Calculated properties

compound & symmetry & case & experiment & theory & formation energy [eV per atom] \\
\hline
ordered Ba$_{0.5}$Ca$_{0.5}$Cl$_2$ & Pmc2$_1$ & - & - & r²SCAN+rVV10 & -2.89 \\
MoCr2Co2Be18 & Fd-3m & - & - & DFT (r2SCAN) & -0.10 \\
CsAgCoF$_5$ & C2/c & - & - & DFT (r2SCAN) & -2.20 \\
LiBiGeO$_4$ & I$\bar{4}$ & - & - & DFT (r2SCAN) & -1.69 \\
Li$_{14}$Ba$_2$Pt$_3$ & R32 & no spin & - & DFT (r2SCAN) & -0.26 \\
MnFeSe2 & Pna21 & - & - & r²SCAN+rVV10 & -0.57 \\
NaGeReO$_6$ & P312 & - & - & DFT (r2SCAN) & -1.73 \\
Zr$_2$As & I4/mmm & - & - & DFT (r2SCAN) & -1.01 \\
MnP-type RuAs & - & - & - & DFT (PBE) & -0.24 \\
SmRu$_7$ & Fm$\bar{3}$m & - & - & DFT (PBE) & 0.29 \\
Ba$_2$BiI & R$\bar{3}$m & - & - & DFT (PBE) & -1.34 \\
ScTa$_2$O$_6$Br & Cmcm & - & - & r²SCAN+rVV10 & -3.01 \\
Lu$_2$Ni$_{14}$Si$_3$ & R$\bar{3}$m & - & - & DFT (r2SCAN) & -0.49 \\
CaHgSn & R3m & - & - & r²SCAN+rVV10 & -0.60 \\
rock-salt EuS & Fm-3m & - & formation enthalpy = -443.5 kJ/mol (rock-salt, 298 K) & r²SCAN+rVV10 & -2.49 \\
EuH$_2$P$_2$O$_5$ & Amm2 & - & - & r²SCAN+rVV10 & -2.09 \\
Hf$_2$CoRhAs$_2$ & R3m & - & - & DFT (r2SCAN) & -0.93 \\
Li$_4$CuNCl$_2$ & Immm & - & - & hybrid DFT (HSE06) & -1.12 \\
Rb$_2$KFeF$_6$ & I4/m & - & - & r²SCAN+U & -2.95 \\
Cs$_3$PdH$_5$ & P4/mbm & - & - & DFT (r2SCAN) & -0.31 \\
Cs$_2$SeBr$_6$ & P$\bar{3}$m1 & - & - & optB86b-vdW & -0.99 \\
RbAuS & Cmcm & - & - & HSEsol & -0.80 \\
LiMn$_2$F$_6$ & P2$_1$/c & - & - & DFT (r2SCAN) & -2.95 \\
cubic elpasolite Rb$_2$NaLuF$_6$ & - & - & - & DFT (r2SCAN) & -3.58 \\